Simulation summary

Formula; Space group; System; Theory; Remark; Result
VRh₂; -; (100) film, about 10 Å thick, with Ni for the outermost Rh; PBEsol; -; density of electronic states g(E) within roughly 0.2 eV on either side of the Fermi level 1.150 states/eV per atom
orthorhombic YZr₂Ga; #63; -; HSE06; -; density of electronic states g(E) within roughly 0.2 eV on either side of the Fermi level 0.888 states/eV per atom
tetragonal CrFe₂Rh(100); #139; 7.2 Å film; r2SCAN; doubtful; "density of electronic states g(E) within roughly 0.2 eV on either side of the Fermi level 0.816 states/eV per atom; spin polarization near EF -25.89 %; maximum local spin moment 3.913 Bohr magnetons"
hexagonal LaRh₂(10-10); #194; 9.3 Å film; r2SCAN+SOC; -; density of electronic states g(E) within roughly 0.2 eV on either side of the Fermi level 0.872 states/eV per atom
VFe2Pt2; C2/m; -; PBEsol; doubtful; "density of electronic states g(E) within roughly 0.2 eV on either side of the Fermi level 1.005 states/eV per atom; spin polarization near EF -28.08 %; G_VRH 92.48 GPa; isotropic Young's modulus in the Voigt–Reuss–Hill (VRH) scheme 243.1 GPa; maximum local spin moment 2.570 Bohr magnetons; Poisson's ratio (Hill) 0.314"
monoclinic Y₂Al₃Si₂; #12; -; WC; -; density of electronic states g(E) within roughly 0.2 eV on either side of the Fermi level 0.297 states/eV per atom
cubic TiRuRhZn(110); #216; 10.6 Å film; mTASK; -; density of electronic states g(E) within roughly 0.2 eV on either side of the Fermi level 0.434 states/eV per atom
SrRhZn; -; (100) film, about 9 Å thick (on the ordered crystal's own axes), with Cu for the outermost Rh; HSE06; doubtful; density of electronic states g(E) within roughly 0.2 eV on either side of the Fermi level 0.500 states/eV per atom
La2NiAgZn; P21/m; (001) surface, 6.9 Å film; WC; -; density of electronic states g(E) within roughly 0.2 eV on either side of the Fermi level 0.870 states/eV per atom
Sc₂Zn₂Sn; -; (100) film, about 10 Å thick (on the ordered crystal's own axes), with Y for the outermost Sc; HSE06; -; density of electronic states g(E) within roughly 0.2 eV on either side of the Fermi level 0.489 states/eV per atom
MoRu4Al3; I4/mmm; (100) surface, 8.5 Å film; PBEsol; -; density of electronic states g(E) within roughly 0.2 eV on either side of the Fermi level 0.736 states/eV per atom
orthorhombic NiCu₅(010); #38; 7.5 Å film; vdW-DF2; -; density of electronic states g(E) within roughly 0.2 eV on either side of the Fermi level 0.453 states/eV per atom